We ran r²SCAN+SOC on intermetallic Au₂Ag(100) (No. 62) (11.6 Å thin film) (remark: doubtful: the k-mesh, or the interpolation on it, may be too coarse) and found that its work function Φ is 4.6 eV.
As measured, Ni2Si (Pnma) has a work function of 4.79 eV (polycrystal). We ran DFT-PBEsol on dinickel silicide(010) (No. 59) (9.4 Å thin film) and found that its work function Φ is 5.1 eV.
We ran vdW-DF on intermetallic Pd₈Al(001) (No. 139) (3.9 Å thin film) and found that its work function Φ is 4.9 eV.
We ran DFT-r2SCAN on a (11-20) slab of VMoC (vanadium molybdenum carbide) (No. 156) (5.9 Å thin film) and found that its work function Φ is 3.9 eV.
When intermetallic Pt₅NiCu₆(001) (No. 71) (11.4 Å thin film) is calculated with DFT-HSE06 (remark: doubtful), the work function Φ is 5.1 eV.
When Pd₆SiSb₂(10-10) (No. 189) (6.0 Å thin film) is calculated with DFT-PBEsol, the work function Φ is 4.7 eV.
We ran DFT-HSE06 on Cu₂GeSe₂Te(100) (No. 44) (6.1 Å thin film) (remark: doubtful: this k-mesh is coarse for a metal) and found that its work function Φ is 5.6 eV.
When a (11-20)-oriented film of CsReCl₆ (cesium rhenium chloride) (roughly 14 angstroms thick, using the ordered phase's crystallographic axes, outermost chlorine atoms replaced by bromine) is calculated with DFT-PBEsol, the work function Φ is 5.9 eV.